Simulation summary

compound & space group & case & method & DOS within ~0.4 eV of E$_F$ [states/eV per atom] \\
\hline
Ni2AgCu6Sn3 & Imm2 & at 10 GPa & DFT-PBEsol & 0.368 \\
La$_2$Au$_3$Sn$_6$ & I4mm & lattice parameters set to La$_2$Cu$_3$Sn$_6$ values & DFT-PBEsol & 0.378 \\